Simulation summary

formula  space group  system  method  remark  result  experiment
BaPbV2Se6  P-6m2  -  PW91  -  average DOS within approximately ±0.2 eV of the Fermi level 0.780 states/eV per atom; spin polarisation in the vicinity of the Fermi level 72.12 %; largest single-site spin moment (m_max) 1.067 μB  -
ScZnTlC2  P-4m2  -  GGA-PBE  doubtful  average DOS within approximately ±0.2 eV of the Fermi level 0.232 states/eV per atom  -
TiGeSi  F222  uniaxially strained by +3% along [100]  GGA-PBE  -  average DOS within approximately ±0.2 eV of the Fermi level 0.346 states/eV per atom  -
Mn3Co3GaGe  P4mm  +2% uniaxial strain along [001]  rSCAN  -  average DOS within approximately ±0.2 eV of the Fermi level 0.777 states/eV per atom; spin polarisation in the vicinity of the Fermi level -25.51 %; largest single-site spin moment (m_max) 2.958 μB  -
γ-MoC  P-6m2  -  DFT-LDA  -  average DOS within approximately ±0.2 eV of the Fermi level 0.208 states/eV per atom; average Fermi velocity 5.762 10⁵ m/s  -
LaCoO3  Imma  spin polarisation off  LDA (VWN)  doubtful  average DOS within approximately ±0.2 eV of the Fermi level 0.657 states/eV per atom  -
Be5Sc  P6/mmm  -  GGA-PBEsol  -  average DOS within approximately ±0.2 eV of the Fermi level 0.284 states/eV per atom  -
face-centered cubic Pd  -  -  r²SCAN  -  average DOS within approximately ±0.2 eV of the Fermi level 2.072 states/eV per atom; average Fermi velocity 2.897 10⁵ m/s  -
Ti2Ag  I4/mmm  (001) biaxial strain, ε∥ = +2%, ε⊥ = 0  GGA-PBEsol  -  average DOS within approximately ±0.2 eV of the Fermi level 0.661 states/eV per atom; average Fermi velocity 3.458 10⁵ m/s; strain energy per atom 9.963 meV per atom; average of the two in-plane principal stresses (tension taken as positive) 4.661 GPa  -
In2SbBr  P-6m2  -  GGA-PBEsol  -  average DOS within approximately ±0.2 eV of the Fermi level 0.434 states/eV per atom  -
FePtPdNi  R3m  ε_biax = +2% in the (10-10) plane  GGA-PBEsol  -  average DOS within approximately ±0.2 eV of the Fermi level 1.019 states/eV per atom; average Fermi velocity 3.443 10⁵ m/s; spin polarisation in the vicinity of the Fermi level -49.74 %; largest single-site spin moment (m_max) 2.857 μB; strain energy per atom 11.57 meV per atom; average of the two in-plane principal stresses (tension taken as positive) 6.893 GPa  -
SiSn  Pmma  +1.5% biaxial strain in the (001) plane  r²SCAN  doubtful  average DOS within approximately ±0.2 eV of the Fermi level 0.035 states/eV per atom  -
NbAg  Pm-3m  -  GGA-PBE  -  average DOS within approximately ±0.2 eV of the Fermi level 0.870 states/eV per atom; average Fermi velocity 3.482 10⁵ m/s  -
ordered InAs0.2Sb0.8  R3m  lattice parameters set to Ga5AsSb4 values  GGA-PBEsol  doubtful  average DOS within approximately ±0.2 eV of the Fermi level 0.023 states/eV per atom  -
Hf3VWC5  R3m  -  r²SCAN  -  average DOS within approximately ±0.2 eV of the Fermi level 0.312 states/eV per atom  -
L12 Pd3Fe  Pm-3m  -  r²SCAN  -  average DOS within approximately ±0.2 eV of the Fermi level 0.625 states/eV per atom; average Fermi velocity 3.835 10⁵ m/s; spin polarisation in the vicinity of the Fermi level -48.89 %; largest single-site spin moment (m_max) 3.520 μB  ordered moment = 3 μB (Cu3Au (L1_2) type, ordered, for Fe, extrapolated to 0 K, neutron diffraction and magnetization)
Hf3Se5Te  P3m1  -  DFT-LDA  doubtful  average DOS within approximately ±0.2 eV of the Fermi level 0.122 states/eV per atom  -
TiTaGe2Si2  C2  -  r²SCAN  -  average DOS within approximately ±0.2 eV of the Fermi level 0.267 states/eV per atom  -
NbTiSe3Te  P3m1  ε_biax = -1.5% in the (0001) plane  rev-vdW-DF2  -  average DOS within approximately ±0.2 eV of the Fermi level 0.806 states/eV per atom; strain energy per atom 5.003 meV per atom; average of the two in-plane principal stresses (tension taken as positive) -2.395 GPa  -
W2SnS6  P3m1  under +6.75% shear between [1-100] and [11-20]  DFT-LDA  -  average DOS within approximately ±0.2 eV of the Fermi level 0.153 states/eV per atom; strain energy per atom 18.19 meV per atom; shear stress 4.729 GPa  -
PdNi2  C2/c  ε_biax = +1.6% in the (010) plane  GGA-PBEsol  -  average DOS within approximately ±0.2 eV of the Fermi level 1.640 states/eV per atom; spin polarisation in the vicinity of the Fermi level -81.15 %; largest single-site spin moment (m_max) 0.793 μB; strain energy per atom 6.844 meV per atom; average of the two in-plane principal stresses (tension taken as positive) 5.951 GPa  -
AgCu3In2  Amm2  ε_biax = +2.4% in the (001) plane  GGA-PBEsol  -  average DOS within approximately ±0.2 eV of the Fermi level 0.275 states/eV per atom; average of the two in-plane principal stresses (tension taken as positive) 2.560 GPa  -
ordered Al0.5In0.5As  P4/mmm  -  PW91  -  average DOS within approximately ±0.2 eV of the Fermi level 0.350 states/eV per atom; average Fermi velocity 9.455 10⁵ m/s  -
HfCrN2  P-3m1  -  GGA-PBEsol  -  average DOS within approximately ±0.2 eV of the Fermi level 0.327 states/eV per atom; average Fermi velocity 3.820 10⁵ m/s; spin polarisation in the vicinity of the Fermi level 31.75 %; largest single-site spin moment (m_max) 2.262 μB  -